Simulation summary

With HSE06 on r2SCAN geometries, we obtain for (111) cleavage through a layer of substitutional Ge on Si sites in silicon (Si) [#227] (Ge coverage 1.95 atoms nm⁻² or 1 per 4 primitive 1×1 cells, no net cell charge, cleavage through a 2.36 Å interlayer gap) (remark: not checked against measurements; may depend on the slab's thickness; less certain, as the guest may lift the face's reconstruction) an E_seg per Ge atom (bulk → relaxed cleavage surface, negative values weaken cohesion) of -0.24 eV, a relative change in relaxed W_sep vs. the pure crystal of -2.4 % and a relaxed cleavage energy (sum over both faces) of 2.98 J/m^2.